1. Ta4Mo2C3 (tantalum molybdenum carbide) (P3m1, trigonal): PBEsol (remark: without LO-TO splitting) highest-frequency Γ mode without LO–TO splitting 674 cm^-1
2. Na2H11PO8 (Pmn21, orthorhombic): PET-OMat-S+D3(BJ) (machine-learned potential) (remark: without LO-TO splitting) highest-frequency Γ mode without LO–TO splitting 3508 cm^-1
3. Ge5C3 (P-43m, cubic): LDA (remark: without LO-TO splitting) highest-frequency Γ mode without LO–TO splitting 618 cm^-1
4. Sr-Zr-Ir-Al compound SrZrIrAl (F-43m, cubic): WC (remark: without LO-TO splitting) highest-frequency Γ mode without LO–TO splitting 262 cm^-1
5. ordered Ga0.75Al0.25P0.625Sb0.375 (R3m, rhombohedral): PET-OMAD-S (machine-learned potential) (remark: without LO-TO splitting) highest-frequency Γ mode without LO–TO splitting 422 cm^-1
6. TaAgCu4 (F-43m): PBEsol (remark: without LO-TO splitting) highest-frequency Γ mode without LO–TO splitting 373 cm^-1
7. Mn-In compound Mn2In3 (P4/m, tetragonal): PBEsol (remark: not the ground state; without LO-TO splitting) highest-frequency Γ mode without LO–TO splitting 197 cm^-1
8. Hf-Ta-Fe compound HfTa4Fe (C2/m, monoclinic): SevenNet-0 (machine-learned potential) (remark: doubtful: it relaxed to a cell whose proportions differ from the given one's by over 8%; without LO-TO splitting) highest-frequency Γ mode without LO–TO splitting 205 cm^-1
9. C10Br8N2 (P21/c, monoclinic): rVV10 (remark: without LO-TO splitting) highest-frequency Γ mode without LO–TO splitting 2077 cm^-1
10. Ti-Al-Pb compound Ti6AlPb (P-6m2, hexagonal): PET-OMAD-S (machine-learned potential) (remark: without LO-TO splitting) highest-frequency Γ mode without LO–TO splitting 289 cm^-1
11. Ag-Au-In compound AgAu3In (C2/c, monoclinic): PBEsol (remark: without LO-TO splitting) highest-frequency Γ mode without LO–TO splitting 161 cm^-1
12. C13H16Ru (P-1, triclinic), pressurized to 6 GPa: HSE06+D3(BJ) (remark: doubtful: the cell isn't fully relaxed; without LO-TO splitting) highest-frequency Γ mode without LO–TO splitting 3297 cm^-1
13. Ga3PAs2 (I-4m2, tetragonal): GFN1-xTB (tight binding) (remark: without LO-TO splitting) highest-frequency Γ mode without LO–TO splitting 308 cm^-1
14. C4H8N10O8 (P-1, triclinic): r2SCAN+D3(BJ) (remark: without LO-TO splitting) highest-frequency Γ mode without LO–TO splitting 3472 cm^-1
15. Sc-Ti-Cu compound ScTiCu (P-62m, hexagonal): PET-OMat-S (machine-learned potential) (remark: without LO-TO splitting) highest-frequency Γ mode without LO–TO splitting 263 cm^-1
16. Nb-Au-Ag compound NbAu6Ag (C2/m, monoclinic): SevenNet-l3i5 (machine-learned potential) (remark: without LO-TO splitting) highest-frequency Γ mode without LO–TO splitting 144 cm^-1
17. ordered Hg0.5Zn0.5S0.5Se0.5 (P63mc, hexagonal): MACE-MPA-0 (machine-learned potential) (remark: without LO-TO splitting) highest-frequency Γ mode without LO–TO splitting 296 cm^-1
18. Pd-Sn compound Pd5Sn2 (P4/mmm, tetragonal): r2SCAN (remark: without LO-TO splitting) highest-frequency Γ mode without LO–TO splitting 213 cm^-1
19. KInCl3 (potassium indium chloride) (R3, rhombohedral): PBEsol (remark: without LO-TO splitting) highest-frequency Γ mode without LO–TO splitting 248 cm^-1
20. ordered Mg0.2Cd0.8S0.6Se0.4 (R3m, rhombohedral): MACE-MPA-0 (machine-learned potential) (remark: without LO-TO splitting) highest-frequency Γ mode without LO–TO splitting 338 cm^-1
21. CrVZrN3 (chromium vanadium zirconium nitride) (P3m1, trigonal): PBEsol (remark: without LO-TO splitting) highest-frequency Γ mode without LO–TO splitting 600 cm^-1
22. Nb6AlPb (Pm-3): PET-MAD-S 1.6 (machine-learned potential) (remark: without LO-TO splitting) highest-frequency Γ mode without LO–TO splitting 280 cm^-1
23. Ga7Sb3As4 (R3m, rhombohedral): MACE-MPA-0 (machine-learned potential) (remark: without LO-TO splitting) highest-frequency Γ mode without LO–TO splitting 240 cm^-1
24. ordered Cd0.5Zn0.5S0.25Te0.75 (R3m, rhombohedral): Stillinger-Weber (force field) (remark: without LO-TO splitting) highest-frequency Γ mode without LO–TO splitting 377 cm^-1
25. Sc2GeO5 (C2/c), +2% uniaxial strain along [010]: PBEsol (remark: without LO-TO splitting) highest-frequency Γ mode without LO–TO splitting 810 cm^-1
26. TlHF2 (R-3m, rhombohedral): HSE06 (remark: without LO-TO splitting) highest-frequency Γ mode without LO–TO splitting 1335 cm^-1
27. Ni-Au compound Ni5Au (P4/mmm, tetragonal): PET-OMat-S (machine-learned potential) (remark: without LO-TO splitting) highest-frequency Γ mode without LO–TO splitting 268 cm^-1
28. HfNF (R-3m, rhombohedral): SevenNet-0 (machine-learned potential) (remark: without LO-TO splitting) highest-frequency Γ mode without LO–TO splitting 568 cm^-1
29. Mg2Be3SSe4 (R3m): PET-OMat-S (machine-learned potential) (remark: without LO-TO splitting) highest-frequency Γ mode without LO–TO splitting 593 cm^-1
30. AgRuNi2C (silver ruthenium nickel carbide) (P4/mmm, tetragonal): PBEsol (remark: without LO-TO splitting) highest-frequency Γ mode without LO–TO splitting 520 cm^-1
31. Ga2BN3 (Imm2, orthorhombic): PBEsol (remark: without LO-TO splitting) highest-frequency Γ mode without LO–TO splitting 915 cm^-1
32. Pb3HgS4 (P4/mmm): LDA (remark: without LO-TO splitting) highest-frequency Γ mode without LO–TO splitting 272 cm^-1